When Cl replacing Si at the Σ9 (221) symmetric tilt grain boundary about [11̄0] in fluorite-type CoSi₂ (substituting for Si 2.8 Å from the boundary plane, one solute atom per 1.27 nm²) is calculated with r2SCAN (remark: not checked against measurements), the segregation energy from a substitutional site in bulk CoSi2 (negative if bound) is -0.20 eV.
When Ni substituting for Si at the coincidence interface of Si-terminated CoSi2(111) with β-Si3N4(0001) (substituting for Si 2.3 Å from the interface plane, one solute atom per 0.49 nm², matched at 4:1 surface cells, rotated by 0°, Si3N4 strained by -1.2% and -1.2%) is calculated with r2SCAN (remark: not checked against measurements; an idealized interface, with no sites tried inside the Si3N4; depends on the coverage, as the cell is narrow), the segregation energy from a substitutional site in bulk CoSi2 (negative if bound) is -0.35 eV.
We ran r2SCAN on Si-site Cl at the coincidence heterointerface of CoSi₂(111) (Si termination) with TaN(0001) (WC prototype, Ta termination) (substituting on the most compressed Si site, one solute atom per 0.86 nm², matched at 7:12 surface cells, rotated by 10.9°, TaN strained by -2.2% and -2.2%) (remark: not checked against measurements; an idealized interface, with no sites tried inside the TaN; the solute relaxes over 1 Å off that site) and found that its segregation energy from a substitutional site in bulk CoSi2 (negative if bound) is -0.18 eV.
We ran r2SCAN+rVV10 on Sn_Co at the CoSi₂(111) (Si-terminated)/bilayer-graphene coincidence interface (substituting for Co 1.4 Å from the interface plane, one solute atom per 1.10 nm², matched at 3:7 surface cells, rotated by 10.9°, graphene strained by 0.1% and 0.1%) (remark: not checked against measurements; an idealized interface, with no sites tried inside the graphene) and found that its segregation energy from a substitutional site in bulk CoSi2 (negative if bound) is -2.73 eV.
We ran r2SCAN on chlorine substituting for cobalt at the coincidence interface between Si-terminated CoSi₂(111) and Ru(0001) (substituting on the most compressed Co site, one solute atom per 0.86 nm², matched at 7:13 surface cells, rotated by 5.2°, Ru strained by 2% and 2%) (remark: not checked against measurements; an idealized interface, with no sites tried inside the Ru; the solute relaxes over 1 Å off that site) and found that its segregation energy from a substitutional site in bulk CoSi2 (negative if bound) is 0.32 eV.
We ran r2SCAN on Mn substituting for Si at the coincidence interface of Si-terminated CoSi2(111) with N-terminated wurtzite AlN(000-1) (substituting for Si 1.0 Å from the interface plane, one solute atom per 1.10 nm², matched at 9:13 surface cells, rotated by 13.9°, AlN strained by 0.7% and 0.7%) (remark: not checked against measurements; an idealized interface, with no sites tried inside the AlN) and found that its segregation energy from a substitutional site in bulk CoSi2 (negative if bound) is -1.00 eV.